{"compound": "a-HfO2 (6.7 OH/nm²)", "system": "HfCl4 adsorbed on a full inhibitor layer of octylphosphonic acid (bound by OctPO3H2 + OH* → PC8H17O3* + H* + H2O; 5.0 per nm²), cell footprint 1.19 nm², gas pressure set to 10 Pa", "method": "transition-state theory on rev-vdW-DF2//r²SCAN+rVV10", "remark": "not checked against measurements; one patch of a glass that a learned potential made; the reference layer relaxed to a lower form; with estimated vibrations", "log10 of the equilibrium fractional coverage by the intact molecule, ignoring reactions (250 °C)": -10.4}
{"compound": "bare TiN(100) surface", "system": "reaction Ru(tmm)(CO)3 → Ru(tmm)(CO)2* + CO* (Ru(tmm)(CO)3 = tricarbonyl(trimethylenemethane)ruthenium) at a full inhibitor layer of butylsilane (bound by SiH3(nBu) → SiC4H11* + ½ H2; 5.6 per nm²), cell footprint 1.78 nm², gas pressure set to 10 Pa", "method": "transition-state theory on rev-vdW-DF2//r²SCAN+rVV10", "remark": "not checked against measurements; from a constrained structure, not a true saddle; its electronic state is in doubt; with estimated vibrations", "Arrhenius activation energy of the reaction from the adsorbed state (250 °C) [eV]": 5.78, "log10 of the rate constant of the reaction from the adsorbed state in s⁻¹ (250 °C)": -44.4}
{"compound": "amorphous SiO2 with 4.1 OH per nm²", "system": "dicarbonyl(methylcyclopentadienyl)(nitrosyl)molybdenum adsorbed on a full inhibitor layer of (dimethylamino)trimethylsilane (bound by SiMe3(NMe2) + H* → SiC3H9* + C2H7N; 2.8 per nm²), less one molecule per cell,, 1.45 nm² cell", "method": "transition-state theory on optB88-vdW//r²SCAN+rVV10", "remark": "not checked against measurements; one patch of a glass that a learned potential made; the slab has a lower form; with estimated vibrations", "Arrhenius activation energy of molecular desorption (250 °C) [eV]": 0.84, "log10 of the rate constant of molecular desorption in s⁻¹ (150 °C)": 7.9, "log10 of the rate constant of molecular desorption in s⁻¹ (250 °C)": 9.8, "log10 of the rate constant of molecular desorption in s⁻¹ (350 °C)": 11.1}
{"compound": "clean (110) facet of W", "system": "tetrakis(dimethylamido)hafnium adsorbed on a full inhibitor layer of phenol (bound by phenol → C6H5O* + ½ H2; 2.7 per nm²), less one molecule per cell,, 1.48 nm² supercell", "method": "transition-state theory on r²SCAN+rVV10", "remark": "not checked against measurements; its electronic state is in doubt; with estimated vibrations", "Arrhenius activation energy of molecular desorption (250 °C) [eV]": 0.99, "log10 of the prefactor of molecular desorption in s⁻¹ (250 °C)": 19.1, "log10 of the rate constant of molecular desorption in s⁻¹ (150 °C)": 7.3, "log10 of the rate constant of molecular desorption in s⁻¹ (250 °C)": 9.6, "log10 of the rate constant of molecular desorption in s⁻¹ (350 °C)": 11.1}
{"compound": "clean (111) facet of Cu", "system": "H2O adsorbed on a full inhibitor layer of 1-hexyne (bound by BuCCH → C6H9* + ½ H2; 6.1 per nm²), 1.48 nm² supercell", "method": "r²SCAN+rVV10", "remark": "this method missed its lab check on layers' densities and losses; includes a rearrangement of the surface", "molecular adsorption energy (negative if bound) [eV]": -0.17}